Calculated properties

Calculations on interstitial B at the coincidence interface of B20 CoSi(001) with Ta-terminated WC-type TaN(0001) (energetically preferred site, 1.54 nm² of interface per solute atom, 8:21 surface cells matched at 0°, mismatch strain of -0.5% and -1.5% taken up by TaN) with r²SCAN (remark: an idealized interface, with no sites tried inside the TaN; r2SCAN probably overstates its magnetism; the host has moments that may be an artifact; the interface was relaxed in a higher electronic state) yield a shortest B-Si distance from the solute of 1.94 Å, a shortest B-Co distance from the solute of 2.08 Å, a shortest B-Ta distance from the solute of 2.21 Å, a Bader charge of the B solute of -1.69 e and a Voronoi volume VV of solute B of 9.2 Å³.